DFT results

Q: What does r2SCAN+rVV10 give for the reaction Si-O + NH3 → Si-NH2 + H-O of one molecule with one Si-O bond in borosilicate glass with four B to 15 Si (modelled as Si30B8O72) (at one 1.61 Å bond picked as typical, with the attacked Si bonded to 4 O, and the leaving O to 2 Si at an angle of 153° to the bond) (remark: this method missed its lab check on reaction energies; the glass is a bond-switching model)?
A: The Δ$_{r}$G at 25 °C and gas partial pressures of 1 bar each is 1.40 eV, the Δ$_{r}$G at 400 °C and gas partial pressures of 1 bar each is 2.01 eV and the Δ$_{r}$G at 900 °C and gas partial pressures of 1 bar each is 2.77 eV.

Q: What does r2SCAN+rVV10 give for the reaction B-N + H2S → B-SH + H-N of one molecule with one B-N bond in amorphous sp²-bonded BN (at one 1.51 Å bond picked as typical, with the attacked B bonded to 3 N, and the leaving N to 3 B at angles of 102° and 125° to the bond) (remark: this method missed its lab check on reaction energies; the glass is a bond-switching model; other bonds change too)?
A: The Δ$_{r}$G at 25 °C and gas partial pressures of 1 bar each is 1.65 eV, the Δ$_{r}$G at 400 °C and gas partial pressures of 1 bar each is 2.34 eV and the Δ$_{r}$G at 900 °C and gas partial pressures of 1 bar each is 3.22 eV.

Q: What does r2SCAN+rVV10 give for the reaction Si-Si + H2S → Si-SH + H-Si of one molecule with one Si-Si bond in hydrogenated amorphous silicon carbide (SiC:H) with 42% H (modelled as Si40C44H60) (at one 2.31 Å bond picked as typical, with the attacked Si bonded to 1 H, 2 C and 1 Si, and the leaving Si to 2 C and 2 Si at angles of 103°, 113° and 114° to the bond) (remark: this method missed its lab check on reaction energies; the glass is a bond-switching model)?
A: The Δ$_{r}$G at 25 °C and gas partial pressures of 1 bar each is 1.64 eV, the Δ$_{r}$G at 400 °C and gas partial pressures of 1 bar each is 2.29 eV and the Δ$_{r}$G at 900 °C and gas partial pressures of 1 bar each is 3.10 eV.

Task: estimate the r2SCAN+rVV10 result for the reaction Si-O + HBr → Si-Br + H-O of one molecule with one Si-O bond in fluorosilicate glass (SiOF) with 7% F (modelled as Si36F8O68) (at one 1.62 Å bond picked for a low transition state, with the attacked Si bonded to 1 F and 3 O, and the leaving O to 2 Si at an angle of 133° to the bond) (remark: this method missed its lab check on reaction energies; the glass is a bond-switching model).
Answer: Δ$_{r}$G at 25 °C and gas partial pressures of 1 bar each 0.72 eV, Δ$_{r}$G at 400 °C and gas partial pressures of 1 bar each 1.27 eV and Δ$_{r}$G at 900 °C and gas partial pressures of 1 bar each 1.97 eV

Q: What does r2SCAN+rVV10 give for the reaction Si-O + NH3 → Si-NH2 + H-O of one molecule with one Si-O bond in amorphous La2Si2O7 (at one 1.63 Å bond picked for a low transition state, with the attacked Si bonded to 4 O, and the leaving O to 1 Si and 2 La at angles of 100° and 130° to the bond) (remark: this method missed its lab check on reaction energies; a learned potential made the glass; other bonds change too; the search is unsure in glasses with a metal; includes a lasting rearrangement of the glass)?
A: The Δ$_{r}$G at 25 °C and gas partial pressures of 1 bar each is 0.27 eV, the Δ$_{r}$G at 400 °C and gas partial pressures of 1 bar each is 0.90 eV and the Δ$_{r}$G at 900 °C and gas partial pressures of 1 bar each is 1.69 eV.

Task: estimate the r2SCAN+rVV10 result for the reaction Ge-Ge + HCl → Ge-Cl + H-Ge of one molecule with one Ge-Ge bond in glassy GeSe (one bond (d = 2.59 Å) picked for its low-lying product, attacked Ge with 2 Se and 1 Ge neighbours, leaving Ge with 3 Se and 1 Ge neighbours at 107°, 116°, 122° to the bond) (remark: this method missed its lab check on reaction energies; a learned potential made the glass; the molecule splits at another bond first).
Answer: Δ$_{r}$G at 25 °C and gas partial pressures of 1 bar each 0.04 eV, Δ$_{r}$G at 400 °C and gas partial pressures of 1 bar each 0.58 eV and Δ$_{r}$G at 900 °C and gas partial pressures of 1 bar each 1.26 eV

Task: estimate the r2SCAN+rVV10 result for the reaction Zn-O + H2S → Zn-SH + H-O of one molecule with one Zn-O bond in glassy InGaZnO$_{4}$ (at a representative 2.01 Å Zn–O bond, attacked Zn coordinated by 4 O, leaving O by 2 Zn and 2 In at 107°, 118° and 127° to the bond) (remark: this method missed its lab check on reaction energies; a learned potential made the glass; other bonds change too; the search is unsure in glasses with a metal; the molecule falls apart with no barrier).
Answer: Δ$_{r}$G at 25 °C and gas partial pressures of 1 bar each 2.54 eV, Δ$_{r}$G at 400 °C and gas partial pressures of 1 bar each 3.21 eV and Δ$_{r}$G at 900 °C and gas partial pressures of 1 bar each 4.04 eV

Q: What does r2SCAN+rVV10 give for the reaction Na-O + HF → Na-F + H-O of one molecule with one Na-O bond in glassy Na$_{2}$Si$_{2}$O$_{5}$ (at one 2.24 Å bond picked as typical, with the attacked Na bonded to 5 O, and the leaving O to 1 Si and 4 Na at angles of 96°, 99°, 101° and 170° to the bond) (remark: this method missed its lab check on reaction energies; a learned potential made the glass; other bonds change too; the search is unsure in glasses with a metal; the molecule falls apart with no barrier; the attacked bond doesn't fully break)?
A: The Δ$_{r}$G at 25 °C and gas partial pressures of 1 bar each is -0.35 eV, the Δ$_{r}$G at 400 °C and gas partial pressures of 1 bar each is 0.23 eV and the Δ$_{r}$G at 900 °C and gas partial pressures of 1 bar each is 0.98 eV.